Simulation summary

Compound & Symmetry & System & Theory & Remark & Result \\
\hline
SnAg$_2$Cd & Fm$\bar{3}$m & in the unit cell of ZnAg$_2$Sn & PBEsol & - & mean distance to the nearest neighbour 2.873 Å; mean distance from the Cd site to its 8 nearest neighbours 2.873 Å \\
ordered Hg$_{0.5}$Zn$_{0.5}$S & P6$_3$mc & - & Stillinger-Weber (force field) & - & volume 22.3 Å³ per atom \\
GaPtMn & F$\bar{4}$3m & - & PET-OMat-S (machine-learned potential) & not the ground state; without LO-TO splitting & highest zone-center phonon frequency 188 cm⁻¹ \\
MoHfN$_2$ & C2/m & - & PBEsol & - & volume 10.5 Å³ per atom \\